First-principles data

LaYGa2Ge2 (space group P-3m1)
functional: BLYP
remark: doubtful: the cell's symmetry or starting geometry may have kept it from a lower structure
density of states within about 0.2 eV of the Fermi level: 0.315 states/eV per atom

double perovskite NaLa2TaO6, +1% uniaxial strain along [100]
functional: PET-MAD-S 1.6 (machine-learned potential)
volume: 13.8 Å³/atom